Simulation summary

## La2NiN in Cmcm, (010) surface
DFT-r2SCAN results
r2SCAN energy change on adsorption of CH4 without dissociation: -0.10 eV

## HgCdP4 in Pc
r2SCAN+rVV10 results
calculated density: 5.28 g cm⁻³
energy above the convex hull of competing phases: 26 meV atom⁻¹
E_coh: 2.80 eV atom⁻¹

## Al19Pt8Y3 (0001) in P63/mmc, #194
DFT-r2SCAN results
surface energy per unit area: 1.38 J/m^2

## AlNaSTe in C2/c, #15
r2SCAN+rVV10 results
computed electronic band gap: 2.56 eV